According to r2SCAN on HSE06 geometries, the B_{Al}–Y_{Al} pair in wurtzite AlN (P63mc) (charge +1, spin 1/2, about Cs symmetry, nucleus: Al with 4 N at 1.85 to 1.91 Å, 1.91 Å from the atom with the most spin, mean of 2 alike) (remark: the sign means little, as η is near 1) has a ²⁷Al CQ of 4.69 MHz.
According to PBEsol on HSE06 geometries, the Y_{Al}–Zn_{Al} pair in alpha-Al2O3 (R-3c) (charge +2, spin 3/2, about C1 symmetry, nucleus: Al with 6 O at 1.83 to 2.00 Å, 1.91 Å from the atom with the most spin) (remark: the ground state is unsure) has a ²⁷Al CQ of -2.67 MHz and a net spin within the atom's Voronoi cell of -0.004 electrons.